Simulation summary

When hexagonal Zr3NiRhAuAl3 in P-6 is calculated with r²SCAN, the CIE 1976 lightness is 80, the CIELAB a* is -4, the b* value is 6 and the CIELAB chroma is 7. We ran r²SCAN on orthorhombic Dy6Ni2Sn in Immm and found that its CIE 1976 lightness is 77, its CIELAB a* is 3, its b* value is 2 and its CIELAB chroma is 3. When hexagonal Ca3IrIn3Sn2 in P-62m is calculated with r²SCAN, the CIE 1976 lightness is 79, the CIELAB a* is -4, the b* value is 9 and the CIELAB chroma is 10. When tetragonal Y2PdCu3Al4 in P-4m2 is calculated with r²SCAN, the CIE 1976 lightness is 79, the CIELAB a* is 9, the b* value is 15 and the CIELAB chroma is 18.